DFT results

transition-state theory on rev-vdW-DF2//r²SCAN+rVV10 predicts that the reaction O-H* + Y(MeCp)3 → O-Y(MeCp)2* + MeCpH (Y(MeCp)3 = tris(methylcyclopentadienyl)yttrium) at a full inhibitor layer of (dimethylamino)trimethylsilane (bound by SiMe3(NMe2) + H* → SiC3H9* + C2H7N; 2.5 per nm²), less one molecule per cell, on non-crystalline HfO2 with 6.7 surface OH groups per square nanometer (at a gas pressure of 10 Pa, in a 1.19 nm² simulation cell) (remark: not checked against measurements; one patch of a glass that a learned potential made; with estimated vibrations) has a log10(net TOF / s⁻¹) at 150 °C, without competing reactions of -8.0, a log10(net TOF / s⁻¹) at 250 °C, without competing reactions of -7.2 and a log10(net TOF / s⁻¹) at 350 °C, without competing reactions of -6.6.

transition-state theory on optB88-vdW//r²SCAN+rVV10 predicts that the reaction [C4H9S]* + Si(NCO)4 → NCO* + [C4H9S]Si(NCO)3 at a full inhibitor layer of butanethiol (bound by BuSH → C4H9S* + ½ H2; 6.1 per nm²) on clean copper (111) surface (at a gas pressure of 10 Pa, in a 1.48 nm² simulation cell) (remark: not checked against measurements; a surface atom is drawn up, over an unknown barrier; an inhibitor lifts off the surface, over an unknown barrier; from a constrained structure, not a true saddle; the final products' energy is unknown; with estimated vibrations) has a log10(net TOF / s⁻¹) at 150 °C, without competing reactions of -42.0, a log10(net TOF / s⁻¹) at 250 °C, without competing reactions of -34.3 and a log10(net TOF / s⁻¹) at 350 °C, without competing reactions of -29.1.

transition-state theory on rev-vdW-DF2//r²SCAN+rVV10 predicts that the reaction O-H* + Ni(dmap)2 → O-Ni(dmap)* + Hdmap (Ni(dmap)2 = bis(1-dimethylamino-2-propoxo)nickel) at a full inhibitor layer of (dimethylamino)trimethylsilane (bound by SiMe3(NMe2) + H* → SiC3H9* + C2H7N; 2.8 per nm²) on amorphous SiO2 with 4.1 OH per nm² (1.45 nm² cell, gas at 10 Pa) (remark: not checked against measurements; crowded by its periodic images; from a constrained structure, not a true saddle; its electronic state is in doubt; one patch of a glass that a learned potential made; the final products' energy is unknown; the slab has a lower form; with estimated vibrations) has a log10(net TOF / s⁻¹) at 150 °C, without competing reactions of -41.4, a log10(net TOF / s⁻¹) at 250 °C, without competing reactions of -34.4 and a log10(net TOF / s⁻¹) at 350 °C, without competing reactions of -29.6.

transition-state theory on rev-vdW-DF2//r²SCAN+rVV10 predicts that the reaction AlHMe2 → C2H6Al* + H* (by C-H scission, on the surface's metal atoms; AlHMe2 = hydridodimethylaluminium) at a full inhibitor layer of aniline (bound by aniline → C6H6N* + ½ H2; 4.5 per nm²), less one molecule per cell, on clean TiN(100) surface (at a gas pressure of 10 Pa, in a 1.78 nm² simulation cell) (remark: not checked against measurements; assumes that the H is carried off; with estimated vibrations) has a log10(net TOF / s⁻¹) at 150 °C, without competing reactions of -14.3, a log10(net TOF / s⁻¹) at 250 °C, without competing reactions of -9.1 and a log10(net TOF / s⁻¹) at 350 °C, without competing reactions of -7.1.

transition-state theory on rev-vdW-DF2//r²SCAN+rVV10 gives the reaction [C4H9S]* + MoO2Cl2 → Cl* + [C4H9S]MoO2Cl at a full inhibitor layer of butanethiol (bound by BuSH → C4H9S* + ½ H2; 6.1 per nm²), less one molecule per cell, on clean tungsten (110) surface (at a gas pressure of 10 Pa, in a 1.48 nm² simulation cell) (remark: not checked against measurements; from a constrained structure, not a true saddle; the adsorbed precursor is ionized, so this holds only at about one per cell; the reference layer relaxed to a lower form; the top may be a constrained point on the way into the layer; with estimated vibrations) a log10(net TOF / s⁻¹) at 250 °C, without competing reactions of -2.4, a log10(net TOF / s⁻¹) at 400 °C, without competing reactions of -0.9 and a log10(net TOF / s⁻¹) at 550 °C, without competing reactions of -0.6.

transition-state theory on rev-vdW-DF2//r²SCAN+rVV10 predicts that the reaction Ru(tmm)(CO)3 → Ru(tmm)(CO)2* + CO* (Ru(tmm)(CO)3 = tricarbonyl(trimethylenemethane)ruthenium) at a full inhibitor layer of 1,3-diisopropylimidazol-2-ylidene (bound by IiPr → C9H15N2* + ½ H2; 1.9 per nm²) on clean ruthenium (0001) surface (at a gas pressure of 10 Pa, in a 1.57 nm² simulation cell) (remark: not checked against measurements; a higher saddle may lie on the way; a spectator ligand has slipped on or left its metal; from a constrained structure, not a true saddle; the inhibitors move aside, over an unknown barrier; the product can fall back, so it assumes a further step that takes 1 s; with estimated vibrations) has a log10(net TOF / s⁻¹) at 150 °C, without competing reactions of -18.8, a log10(net TOF / s⁻¹) at 250 °C, without competing reactions of -16.3 and a log10(net TOF / s⁻¹) at 350 °C, without competing reactions of -15.9.

transition-state theory on optB88-vdW//r²SCAN+rVV10 gives the reaction Ru(chd)(CO)2* + H2 → RuH(CO)2(chd·H)* (and then RuC8H10O2 leaves to the gas) on product state of Ru(chd)(CO)3 → Ru(chd)(CO)2* + CO on amorphous Al2O3 with 7.2 OH per nm² (at a gas pressure of 10 Pa, in a 1.11 nm² simulation cell) (remark: not checked against measurements; an upper limit; one patch of a glass that a learned potential made; the path runs on past a lower product; the saddle covers only part of the step; the saddle may be that of another motion; the slab has a lower form; with estimated vibrations) a log10(net TOF / s⁻¹) at 150 °C, without competing reactions of -12.1, a log10(net TOF / s⁻¹) at 250 °C, without competing reactions of -8.2, a log10(net TOF / s⁻¹) at 350 °C, without competing reactions of -5.7 and a log10(net TOF / s⁻¹) at 450 °C, without competing reactions of -3.9.